Computed values

BiInS3 (bismuth indium sulfide), sheet, at the lattice parameters of BiInSe3
functional: SCAN
remark: doubtful
ionization potential: 6.56 eV

LiF in Fm-3m, +0.5% biaxial strain in the (001) plane
functional: r²SCAN
calculated minimum vertical band gap: 9.945 eV
measured: unstrained LiF (Fm-3m): band gap = 13.7 eV (single crystal, direct)

intermetallic FeMn2Ni in P4/mmm, at the lattice parameters of FePt2Ni
functional: GGA-PBEsol
remark: doubtful
net magnetization: 2.29 μ_B/atom

GeBi2Sb2Te7 in P3m1, (0001) biaxial strain, ε = +1.5%
functional: HSE06@PBE
remark: doubtful: the step to a band edge, which was taken from another method's bands, may not hold here
calculated energy band gap: 0.37 eV